Computed values

formula, theory, remark, result
amorphous 53.8In2O3-36.9GeO2-9.2ZrO2 (mol%), r2SCAN+rVV10, a learned potential made the glass, density 6.21 g/cm³
W50Zr50 metallic glass, r²SCAN, a learned potential made the glass, density 11.592 g/cm³; mean coordination 12.627; bond length (mean) 3.050 angstrom; energy of formation ΔE_f 0.230 eV atom⁻¹
amorphous Al46Si45Sr9 oxynitride with 8% N, a learned potential, -, density 2.798 g/cm³; number density 75.300 atoms/nm³; mean cation coordination number 4.402
amorphous As39Sb7Se54, a learned potential, -, density 4.424 g/cm³; number density 33.140 atoms/nm³; mean coordination number ⟨r⟩ 2.482
amorphous 30.7Nb2O5-49.7TiO2-19.6SiO2 (mol%), r2SCAN+rVV10, a learned potential made the glass, density 3.859 g/cm³; E-modulus 82.112 GPa; mean cation coordination number 5.185; bond length (mean) 1.889 angstrom; energy of formation ΔE_f -2.999 eV atom⁻¹
amorphous Sn66In34 oxide, r2SCAN+rVV10, a learned potential made the glass, density 6.650 g/cm³; E-modulus 116.547 GPa; mean cation coordination number 5.806; bond length (mean) 2.097 angstrom; energy of formation ΔE_f -1.757 eV atom⁻¹
a-Si0.88B0.12O0.292N1.099, r2SCAN+rVV10, a learned potential made the glass, density 2.948 g/cm³; E-modulus 234.155 GPa; mean cation coordination number 3.919; bond length (mean) 1.697 angstrom; energy of formation ΔE_f -1.376 eV atom⁻¹
a-Si0.55Al0.45O0.779N0.664, r2SCAN+rVV10, a learned potential made the glass, density 2.863 g/cm³; E-modulus 167.748 GPa; mean cation coordination number 4.088; bond length (mean) 1.760 angstrom; energy of formation ΔE_f -2.121 eV atom⁻¹